## Ga2In3ScN6 (P3m1, #156)
DFT (PBEsol) results
remark: without LO-TO splitting
top optical phonon: 677 cm⁻¹

## SnCu4SiS6 (Cm, #8), -3.6% biaxial strain in the (001) plane, other dimensions held
DFT (PBEsol) results
lowest optical phonon at the zone centre (negative if imaginary): 55.71 cm⁻¹

## MoV2TaO6 (R3, #146), at 7.5 GPa
MS1 results
remark: doubtful
largest spin moment on one atom: 2.318 μB

## CaBa2Na3P2Sb (Amm2, #38)
PET-MAD-S 1.6 (machine-learned potential) results
volume: 28 Å³ per atom